DFT results

With r²SCAN+rVV10, we obtain for the band of the O-H stretch of OH bonded to Ru and Si (one mode per cell) at the reacting site after the step O-Ru(C5H5)* + H2O → O-Ru(OH)* + CpH (earlier: RuCp2 binds at O-H and loses Cp as CpH) on α-cristobalite SiO2(101) surface with 4.9 single silanol groups per nm² (simulation cell of 1.6 nm²) (remark: not checked against measurements; the product may have lower forms) an IR intensity per cell from the dynamic dipole normal to the surface of 34 km/mol.

With r²SCAN+rVV10, we obtain for the band of the bend of SiH bonded to three Si (mixed with the bend of SiH bonded to Ge and two Si; 2 modes per cell) at the reacting site after the step SiH2Cl2(g) → SiHCl2* + H* (at two bonded surface atoms (bare Ge and bare Ge)) on otherwise hydrogen-terminated Si(110) surface (simulation cell of 1.3 nm²) (remark: not checked against measurements; the product may have lower forms) an IR intensity per cell from the dynamic dipole normal to the surface of 0.9 km/mol.